Computed values

PBEsol gives Na1 Pb1 Sb1 Zn1 in F-43m, cubic a formation enthalpy of 0.01 eV per atom.

MN12-SX gives C2 Mo1 Ta1 in P-6m2, hexagonal a theoretical Eg of 0.00 eV.

r²SCAN+D3(BJ) predicts that C52H32N6 in P-1, triclinic (at 1 GPa) (remark: doubtful: the cell isn't fully relaxed; without LO-TO splitting) has an ω_max(Γ) of 3253 cm⁻¹.

LDA predicts that Mn5Ge in P-62m has a density of states within about 0.2 eV of the Fermi energy of 0.958 states/eV per atom.

r²SCAN+D3(BJ) gives C3H9ClSi in P21/m, monoclinic an electron band mass of 0.54 m₀.

PBEsol predicts that As6 Cu6 Hf2 Ta1 in P-31m, trigonal has a formation enthalpy of -0.28 eV per atom.

PBEsol predicts that Ir1 Ti1 Zr1 in Imma, orthorhombic ((001) in-plane biaxial strain of +1%) has an average volume per atom of 17.2 Å³ per atom.

SevenNet-0 (machine-learned potential) gives In3 Mg2 in R-3m, rhombohedral a bulk modulus B0 of 39 GPa.

PBEsol gives Co2 Mn1 Zn3 in Cmmm, orthorhombic ((001) in-plane biaxial strain of +0.5%) a unit-cell edge length a of 3.636 Å, a unit-cell parameter b of 10.90 Å, a lattice parameter c of 3.641 Å, a volumetric mass density of 8.494 g cm⁻³, a mean nearest-neighbor separation of 2.548 Å and a distance from cobalt to the closest atom in its first coordination shell of 2.552 Å.

revTPSS predicts that C3 Nb1 Si2 in P3m1, trigonal (at 6 GPa) has a theoretical Eg of 0.00 eV.

SevenNet-0 (machine-learned potential) predicts that Co4 Ge1 La2 Sb3 in P-4m2, tetragonal has a bulk modulus B0 of 112 GPa.

PBEsol predicts that HfZrTiN3 in Cm has a density of states within about 0.4 eV of the Fermi energy of 0.342 states/eV per atom and an E − E(P2/m ordering) of -4.487 meV/atom.

r²SCAN predicts that Ag4In4Se5S3 in P1 (+2% biaxial strain in the (001) plane, other dimensions held) has a theoretical Eg^dir of 0.637 eV.

r²SCAN+D3(BJ) predicts that GeGaSbSe in P3m1 has a bulk modulus B0 of 28 GPa.

PBEsol predicts that Ni12 Si7 Ta2 in P-3, trigonal has a formation enthalpy of -0.57 eV per atom.

LDA predicts that Cu1 O4 Zn3 in P-43m, cubic has an average volume per atom of 11.1 Å³ per atom.

LDA predicts that Ga1 N2 Sb1 in P-3m1, trigonal has a density of states within about 0.4 eV of the Fermi energy of 0.174 states/eV per atom.

r²SCAN gives As4 Ca3 Sb2 Sr3 in P-62m, hexagonal an average volume per atom of 30.9 Å³ per atom.

HSE06 gives SrGeBr6 in Fm-3m a theoretical Eg^dir of 1.346 eV.

AM05 predicts that SrAu2GeO4 in I222 (-2% uniaxial strain along [010]) has a theoretical Eg of 0.42 eV.

SevenNet-0 (machine-learned potential) predicts that C1 O1 Zr3 in R-3, rhombohedral has a lowest optical-branch frequency at the BZ center (negative for an imaginary mode) of 111.5 cm⁻¹.

r²SCAN gives BaSiSb2O8 in C2/m an electron band mass of 0.45 m₀.

BEEF-vdW gives Mg2 Pd3 Sc1 in P4/mmm, tetragonal a second-order elastic constant C33 of 103.4 GPa, a second-order elastic constant C44 of 43.46 GPa and a ν_VRH of 0.371.

r²SCAN gives B2 CoFe in Pm-3m (+1.6% uniaxial strain along [001], other dimensions held) a theoretical Eg of 0.00 eV. Experimentally, unstrained CoFe (phase not stated) has a band gap of 0 eV (metallic, no gap).

r²SCAN gives Co1 Ga5 La1 in P4/mmm, tetragonal a density of states within about 0.2 eV of the Fermi energy of 0.324 states/eV per atom.

r²SCAN+rVV10 predicts that Hf2VSe3Te3 in P3m1 (on the lattice of Hf2TaSe3Te3) has a density of states within about 0.2 eV of the Fermi energy of 0.350 states/eV per atom, a spin polarization near EF of 57.59 % and a largest single-site spin moment (m_max) of 1.629 Bohr magnetons.

HSE06 gives ordered In0.6Al0.4Sb0.6As0.4 in Cm, monoclinic a theoretical Eg^dir of 0.744 eV and a median optical transition energy of 3.933 eV.

PBEsol gives Ca2 In4 La1 Si4 Y1 in C2/m, monoclinic a Debye temperature (elastic) of 296.8 K.

r²SCAN gives Ge2 V1 in P6222, hexagonal ((0001) in-plane biaxial strain of -2%) (remark: doubtful: the average over energy may be far from the value at the Fermi level itself, and can even change the other way) a density of states within about 0.2 eV of the Fermi energy of 0.606 states/eV per atom.

PBEsol gives Co3 Pd2 in R-3m, rhombohedral (FM ordering) a density of states within about 0.4 eV of the Fermi energy of 1.070 states/eV per atom, a spin polarization near EF of -65.95 % and a largest single-site spin moment (m_max) of 1.924 Bohr magnetons.

rev-vdW-DF2 predicts that HfTiS3Se in Pm (+1% biaxial strain in the (100) plane) has a strain energy of 1.763 meV/atom and an average in-plane normal stress (+ tensile, − compressive) of 1.504 GPa.

r²SCAN gives K2 Mg1 Se4 Si1 in I-42m, tetragonal an average volume per atom of 31.4 Å³ per atom.